Q: What does LDA (VWN) give for SnGeSeTe [R3m]?
A: The computed minimum direct band gap is 0.399 eV.